Ag at an interstitial site in GaInO4Zn (space group #160) was studied in HSE06 hybrid DFT (remark: a lower state may be missing; this method missed its lab check on levels), where its emission FWHM at 300 K for electron capture in charge state +2 equals 0.63 eV. Ga replacing Ge in rutile GeO2 was studied in DD-RSH-CAM (remark: a lower state may be missing; this method missed its lab check on levels), where its emission FWHM at 300 K for electron capture in charge state 0 equals 0.79 eV.